cubic AgAuSb (F$\bar{4}$3m, #216), (110) surface, 13.6 Å slab | HSEsol | theoretical band gap 0.00 eV
Pd6AuIn8 (R-3), (10-11) surface, 12.5 Å film | DFT-HSE06 | theoretical band gap 0.00 eV
orthorhombic ordered BaSe$_{0.8}$Te$_{0.2}$ (Immm, #71), (100) surface, 4.7 Å slab | r2SCAN+D3(BJ)-ATM | theoretical band gap 2.87 eV
triclinic Li$_{2}$O$_{4}$Rb$_{2}$Si (P$\bar{1}$, #2) | MS-PBEl | theoretical band gap 4.83 eV
In3GaAl8As12 (Cm) | DD-r2SCANH | theoretical band gap 2.13 eV
monoclinic GaIn$_{5}$Se$_{5}$Te (Cm, #8) | HSE06+D3 | theoretical band gap 1.17 eV
hexagonal AgAl$_{2}$AuO$_{4}$ (P$\bar{6}$m2, #187) | DFT-PBEsol | theoretical band gap 0.53 eV
orthorhombic CdPb$_{3}$S$_{4}$ (Imm2, #44), (100) surface, 10.1 Å slab | DFT-HSE06 | theoretical band gap 1.42 eV
monoclinic Au$_{2}$Pd$_{6}$V (C2/m, #12) | DFT-PBEsol | theoretical band gap 0.00 eV
tetragonal AuNbTa (P4/nmm, #129) | DFT-HSE06 | theoretical band gap 0.00 eV
orthorhombic Cd$_{2}$HgS$_{3}$ (Cmc2$_{1}$, #36), (010) surface, 10.8 Å slab | DFT-r2SCAN | theoretical band gap 1.49 eV
tetragonal Hf$_{5}$MnRh$_{4}$ (P4/mmm, #123) | PBEsol+DMFT | theoretical band gap 0.00 eV
hexagonal N$_{2}$OSnTi$_{4}$ (P$\bar{6}$m2, #187), (11$\bar{2}$0) surface, 6.1 Å slab | DFT (LDA) | theoretical band gap 0.00 eV
monoclinic Ca$_{2}$Hf$_{3}$O$_{8}$ (C2/m, #12), (110) surface, 5.5 Å slab | GW (G0W0@r2SCAN) | theoretical band gap 6.04 eV
CePtIn (P-62m), (10-10) surface, 6.5 Å film | DFT-PBEsol | theoretical band gap 0.00 eV [measured: bulk CePtIn (P-62m): band gap 0 eV (a metal, no gap)]
monoclinic ordered PbSe$_{0.375}$Te$_{0.125}$S$_{0.5}$ (Pm, #6) | vdW-DF3-opt1 | theoretical band gap 0.30 eV
hexagonal Ge$_{2}$Pd$_{6}$Sb (P$\bar{6}$2m, #189), (10$\bar{1}$0) surface, 6.2 Å slab | DFT-HSE06 | theoretical band gap 0.00 eV
orthorhombic In$_{5}$Sr (Cmmm, #65), (100) surface, 4.7 Å slab | DFT-HSE06 | theoretical band gap 0.00 eV
YMnAu₄ (P4/mmm) | DFT-r2SCAN | theoretical band gap 0.00 eV
rhombohedral HfS$_{6}$SnZr (R3, #146), atomically thin sheet, 3-layer stack | HSE06+D3 | theoretical band gap 1.59 eV
RbPO3 (P21/c) | DFT-r2SCAN | theoretical band gap 6.06 eV
monoclinic PtRhSr$_{4}$ (C2/c, #15), (001) surface, 11.1 Å slab | DFT-PBEsol | theoretical band gap 0.00 eV
tetragonal CuMo$_{4}$Nb$_{5}$ (P4/mmm, #123), (101) surface, 9.4 Å slab | HSE12s | theoretical band gap 0.00 eV
tetragonal Al$_{4}$GePt (P4/mmm, #123), (101) surface, 6.9 Å slab | MS1 | theoretical band gap 0.00 eV